Computed values

r²SCAN gives Ag (-1% uniaxial deformation along [110]) a mass per unit volume of 10.39 g/cm^3, a mean nearest-neighbour distance of 2.873 Å, a d_min(Ag–first shell) of 2.873 Å, a largest Ag–ligand distance in the first coordination shell of 2.907 Å and a mean transverse normal strain of 0.375 %. Measurements on unstrained Ag (Fm-3m) find a density of 10.49 g/cm³ (at STP).